First-principles data

r2SCAN-D4//ωB97X-D3(BJ) run on gas-phase ion-pair formation e⁻ + Si(O)Me2 → SiMe2⁺ + O⁻ + e⁻ (remark: not checked against measurements) finished: thermochemical onset at 0 K = 12.74 eV
ωB97M-V//ωB97X-D3(BJ) run on gas-phase dissociative ionization e⁻ + Ru(NMe2)3 → Ru(NMe2)2 + NMe2⁺ + 2 e⁻ (remark: not checked against measurements; a ground state's spin is unsure; the ion is taken intact, though it has a lower isomer) finished: thermochemical onset at 0 K = 11.78 eV
ωB97M-V//ωB97X-D3(BJ) run on gas-phase dissociative electron attachment e⁻ + SnH3(OSiMe3) → SnH2(OSiMe3) + H⁻ (remark: not checked against measurements) finished: thermochemical onset at 0 K = 2.38 eV
ωB97M-V//ωB97X-D3(BJ) run on the gas-phase dissociative electron attachment e⁻ + TiCl2(NMe2)2 → TiCl2(NMe2)⁻ + NMe2 (remark: not checked against measurements) finished: thermochemical onset at 0 K = 1.72 eV